DFT results

- AlNi (Pm-3m), substitutional Ti on the Al site (TiAl): r²SCAN (remark: not checked against measurements) relative formation energy of Ti (most stable site = 0) under extreme Ni-rich conditions, at which a native defect forms at no energy cost 0.00 eV, relative formation energy of Ti (most stable site = 0) under extreme Al-rich conditions, at which a native defect forms at no energy cost 0.00 eV, relative formation energy of Ti (most stable site = 0) at chemical potentials midway between the two limits 0.00 eV
- Al3Ni2 (P-3m1), substitutional Ti on the Al site (TiAl), Al 1a site: RPBE (remark: not checked against measurements) relative formation energy of Ti (most stable site = 0) under extreme Ni-rich conditions, at which a native defect forms at no energy cost 0.23 eV, relative formation energy of Ti (most stable site = 0) under extreme Al-rich conditions, at which a native defect forms at no energy cost 0.83 eV, relative formation energy of Ti (most stable site = 0) at chemical potentials midway between the two limits 0.53 eV
- MoSi2 (I4/mmm), Ti on Mo's site: r²SCAN (remark: not checked against measurements) relative formation energy of Ti (most stable site = 0) under extreme Mo-rich conditions, at which a native defect forms at no energy cost 3.18 eV, relative formation energy of Ti (most stable site = 0) under extreme Si-rich conditions, at which a native defect forms at no energy cost 0.00 eV, relative formation energy of Ti (most stable site = 0) at chemical potentials midway between the two limits 0.00 eV
- Mo3Al (Pm-3n), Ti on Al's site: RPBE (remark: not checked against measurements) relative formation energy of Ti (most stable site = 0) under extreme Mo-rich conditions, at which a native defect forms at no energy cost 0.00 eV, relative formation energy of Ti (most stable site = 0) under extreme Al-rich conditions, at which a native defect forms at no energy cost 1.93 eV, relative formation energy of Ti (most stable site = 0) at chemical potentials midway between the two limits 0.67 eV
- Al3Zr (I4/mmm), substitutional Ti on the Al site (TiAl), Al 4d site, D0_23 structure: RPBE (remark: not checked against measurements) relative formation energy of Ti (most stable site = 0) under extreme Al-rich conditions, at which a native defect forms at no energy cost 2.84 eV, relative formation energy of Ti (most stable site = 0) under extreme Zr-rich conditions, at which a native defect forms at no energy cost 0.24 eV, relative formation energy of Ti (most stable site = 0) at chemical potentials midway between the two limits 1.21 eV
- CoSi2 (Fm-3m), substitutional Ti on the Si site (TiSi): RPBE (remark: not checked against measurements) relative formation energy of Ti (most stable site = 0) under extreme Co-rich conditions, at which a native defect forms at no energy cost 0.54 eV, relative formation energy of Ti (most stable site = 0) under extreme Si-rich conditions, at which a native defect forms at no energy cost 1.00 eV, relative formation energy of Ti (most stable site = 0) at chemical potentials midway between the two limits 0.77 eV